We ran HISS on Li substituting for Ga in V6IrGa in Pm-3 (1 in 4) and found that its N(E) within ~0.4 eV of EF is 0.606 states/eV per atom.

When Hg2 Mg1 S1 Se2 in Cmc2₁ is calculated with r2SCAN+D3(BJ)-ATM, the calculated energy band gap is 0.80 eV.

We ran HSE12 on a neutral Vac_{Bi} center in a sheet of Bi2 S3 Sb2 Te3 (20-atom cell) (remark: doubtful) and found that its work function φ is 5.56 eV.

We ran r2SCAN on a neutral Rbᵢ center in Br1 Cl1 Rb1 Tl1 in P4/mmm (32-atom cell) and found that its calculated widest DOS gap near the Fermi level EF is 2.452 eV and its calculated occupied-unoccupied gap is 0.099 eV.